Task: estimate the HSE06 hybrid DFT result for tetragonal V3Ag2 (I4/mmm).
Answer: volume 15 Å³ per atom

Q: What does DFT (PBEsol) give for tetragonal SnGe4Se3Te2 (I4mm) (ε_biax = -2% in the (110) plane)?
A: The volume is 24 Å³ per atom.

Q: What does DFT (PBEsol) give for orthorhombic Cu2CdSiSe2Te2 (Fmm2) (ε_biax = -2.25% in the (100) plane)?
A: The volume is 24 Å³ per atom.

Task: estimate the DFT (PBEsol) result for orthorhombic LiAgAl2Sn2Se8 (Imm2) (uniaxial [001] strain of +0.5%).
Answer: volume 23 Å³ per atom

Task: estimate the DFT (PBEsol) result for trigonal LaRh2O6 (P-31m) (ε_biax = +1.2% in the (10-10) plane).
Answer: volume 13 Å³ per atom

Task: estimate the HSE06+D3(BJ) result for triclinic C23H11F5Se2S2 (P-1).
Answer: volume 12 Å³ per atom

Q: What does optPBE-vdW give for monoclinic In5GaAs2Sb4 (Cm) (ε_biax = -0.5% in the (010) plane)?
A: The volume is 33 Å³ per atom.

Task: estimate the CHGNet 0.3.0 (machine-learned potential) result for orthorhombic W2Mo (Cmcm) (ε_biax = +2.4% in the (001) plane).
Answer: volume 16 Å³ per atom